Simulation summary

r2SCAN+rVV10 run on Li2TlMgSbSe4 (P6_3mc) finished: cell volume per atom = 23.9 Å³/atom
DFT (r2SCAN) run on Li2ZrN2 (R-3m) finished: enthalpy of formation = -0.95 eV atom⁻¹
DFT (r2SCAN) run on Sc3V7C8 (I4/m), (101) surface finished: surface formation energy = 2.56 J/m^2
DFT (r2SCAN) run on LuMgAlSiO6 (Pc) finished: incompressibility = 234 GPa
DFT (r2SCAN) run on ThSiO4 (P21/c), interstitial H finished: binding energy of a single interstitial H atom = -2.63 eV, effective volume of one added hydrogen atom = 2.2 Å3, Δμ_tot of the cell upon incorporation of a single H atom = 1 μ_B
DFT (r2SCAN) run on Co4IrPd4 (Cmcm) finished: magnetic moment per atom = 1.18 μ_B/atom
DFT (r2SCAN) run on NiSi3 (R-3m) finished: shear modulus = 53 GPa, E = 139 GPa
DFT (r2SCAN) run on CoRuAlSi (Pmmm) finished: largest site-resolved magnetic moment = 0.81 μ_B, volume magnetization μ0M = 0.00 T, magnitude of the spin polarisation P at the Fermi energy = 0.00 %, ferromagnetic stabilization energy relative to the lowest competing magnetic order = -20 meV per magnetic atom
DFT (r2SCAN) run on GeAs2O5 (P2_1) finished: cell volume per atom = 16.8 Å³/atom
r2SCAN+rVV10 run on Na2GaAlTe4 (I-42m) finished: magnetic moment per atom = 0.00 μ_B/atom
hybrid DFT (HSE06) run on SrSnF4 (P4/nmm) finished: theoretical band-gap energy = 4.28 eV
r2SCAN+rVV10 run on InAlSbAs (R3m), neutral In vacancy, In-rich finished: formation enthalpy = 3.57 eV